Computed values

With DFT-PBE, we obtain for the (110) surface of NiCuSe2S2 (space group P2/m) (11.6 Å film) a WF of 5.0 eV.